compound; space group; system; functional; remark; result
reaction 5 MoH2Cp2(g) + 3 SiHCl3(g) + 3 H2(g) → Mo5Si3(s) + 10 CpH(g) + 9 HCl(g); -; -; ωB97M-V with measured sublimation enthalpies and rev-vdW-DF2's formation energy of the solid; this method missed its lab check; Δ_rH(298 K) 1.89 eV
amorphous In-Ga-Zn-O (In:Ga:Zn = 10:1:1); -; "O atom (bonded to 3 In; 4.00 Å from the defect) at an O vacancy with one H 3.3 Å away (charge -1; as H on metal; the missing O was bonded to 2 Ga and 1 Zn; the metals nearest to the vacant site are Ga at 1.6 Å, In at 2.0 Å, Ga at 2.2 Å, Zn at 3.3 Å and In at 3.7 Å)"; DFT-r2SCAN; "not checked against measurements; a learned potential made the glass; it may ionize in a larger cell; metals trap two of the electrons, and in HSE06 such forms are almost never as stable as charge +1; includes a lasting rearrangement of the glass; without the cell's charged background, about 0.2 eV higher per unit of positive charge; with the core hole its sign may differ"; "initial-state ΔBE(O 1s) vs. the O mean in the defect-free film -0.25 eV; ΔE_B(O 1s, initial state) with respect to the same site in the defect-free cell 0.02 eV"
α-cristobalite SiO2(101) with 4.9 single silanols per nm²; -; band of the O-H stretch of weakly hydrogen-bonded OH bonded to Si (one mode per cell) at the reacting site after the step O-Ru(C5H5)(CO)2* + H2O → O-Ru(OH)(CO)2* + CpH (earlier: RuCpEt(CO)2 binds at O-H and loses Et as C2H6), 1.6 nm² cell; DFT-PBEsol; "such values missed their lab check in r2SCAN+rVV10; the product may have lower forms"; ν̃_harm 3538 cm^-1
gaseous HfCl3(OSiMe3); -; name: trichloro(trimethylsiloxo)hafnium; binary-encounter-Bethe (BEB) theory on G0W0 levels//ωB97X-D3(BJ); not checked against measurements; "Maxwellian EII rate coefficient at kT_e = 2 eV 4.3e-16 m³/s; Maxwellian EII rate coefficient at kT_e = 3 eV 4.5e-15 m³/s; Maxwellian EII rate coefficient at kT_e = 5 eV 3.4e-14 m³/s; Maxwellian EII rate coefficient at kT_e = 10 eV 1.9e-13 m³/s"
hydroxylated h-La2O3(0001) with 10.0 OH nm⁻²; -; "C atom (in C12H29N3Ta; bonded to 2 H, N and C; 4.0 Å above the adsorbate-free surface's top heavy atom) of the adsorbed product of the step O-H* + Ta(NtBu)(NEt2)3 → O-Ta(NtBu)(NEt2)2* + HNEt2, areal coverage of 0.83 per square nanometer"; PBEsol ΔSCF on r²SCAN+rVV10 geometries; "its lab check passed, but had no case like this; one of several forms of this termination; the surface is metastable, as it has a lower form; the product may have lower forms; a little less sure, as it converged slowly"; E_B(C 1s) (adsorbate-free surface E_vac = 0, calibrated to one experimental line) 289.10 eV
niobium silicide (NbSi2); P6222; freestanding [10-10]-oriented nanowire, 0.97 nm in diameter,, 42 atoms per unit cell, composition Nb14Si28, T = 300 K, transport along the wire axis; PBEsol on rescaled r²SCAN geometries; not checked against measurements; "Sharvin conductance at a Fermi-level offset of -0.2 eV 2.75 G₀; Sharvin conductance at a Fermi-level offset of -0.1 eV 2.57 G₀; Sharvin conductance at a Fermi-level offset of +0.1 eV 2.70 G₀; Sharvin conductance at a Fermi-level offset of +0.2 eV 2.90 G₀"
Cl-adsorbed In0.5Ga0.5As(110) (θ = 5.5 Cl/nm², initially adsorbate-free surface); -; 1.46 nm² slab cell; r²SCAN+rVV10; "a rebuilt layer, which a real surface needn't reach; from a provisional projection; the alloy is an ordered stand-in"; "⟨ICOHP⟩ of intact In–As back bonds before modification (lifted surface In bearing 2 added Cl) -4.79 eV; average ICOHP of the intact In–As back bonds after modification for a lifted surface In atom bonded to 2 added Cl -4.13 eV"
a-In-Ga-O (cation ratio In:Ga = 1:1); -; "O atom (bonded to 2 In and 1 Ga; 3.95 Å from the defect) at an O vacancy holding one H (charge -1; as H on metal; the missing O was bonded to 1 In and 2 Ga; nearest metals Ga at 2.0 Å, Ga at 2.2 Å, In at 2.3 Å, In at 2.8 Å and In at 3.5 Å)"; LAK on r²SCAN geometries; "such values missed their lab check; a learned potential made the glass; metals trap two of the electrons, and in HSE06 such forms are almost never as stable as charge +1; includes a lasting rearrangement of the glass"; ¹⁷O quadrupolar coupling constant C_Q 4.77 MHz
amorphous In-Zn oxide (In:Zn = 2:1); -; In atom (bonded to 5 O at 2.07 to 2.50 Å), defect-free, quenched sample 7; HSE06 on r²SCAN geometries; "such values missed their lab check, which had only other elements; a learned potential made the glass"; indium-115 quadrupolar coupling C_Q 205 MHz
Al8SbAs7; F-43m; indium-for-aluminum substitution, ordered alloy, 16e site, 4 As neighbours at a mean 2.48 Å; DFT-r2SCAN; -; net atomic charge of In from Bader analysis, defect charge state 0 0.85 e
amorphous In-Ga-Zn-O (In:Ga:Zn = 2:1:3); -; "In atom (bonded to 5 O; 3.50 Å from the defect) at an O vacancy holding one H (charge -1; as H on metal; the missing O was bonded to 2 In and 2 Zn; nearest metals Zn at 1.7 Å, In at 1.8 Å, Zn at 2.0 Å, In at 2.4 Å and In at 3.5 Å)"; LAK on r²SCAN geometries; "such values missed their lab check, which had only other elements; a learned potential made the glass; it may ionize in a larger cell; metals trap two of the electrons, and in HSE06 such forms are almost never as stable as charge +1"; indium-115 quadrupolar coupling C_Q -295 MHz
bare W(110); -; "surface W atom (bonded to 10 W, and to W of the adsorbate; level with the adsorbate-free surface's top heavy atom) beside the adsorbed product of the step WF5* → WF4* + F* (earlier: WF6 dissociates at its bond to F), coverage 0.88 per nm²"; r²SCAN+rVV10; the product may have lower forms; "shortest W–W bond length 2.66 angstrom; d_max(W–W) 3.27 angstrom; W–W_ads bond length 2.51 angstrom"